Simulation summary

compound; system; theory; remark; energy relative to the wurtzite phase [meV per formula unit]
magnesium and zirconium co-doped zinc blende AlN, 25 at.% Mg and 25 at.% Zr on the cation sublattice; stress-free, one quasi-random Al24Mg12Zr12N48 cell; HSE06 on r2SCAN+rVV10 geometries; not checked against measurements; -26.1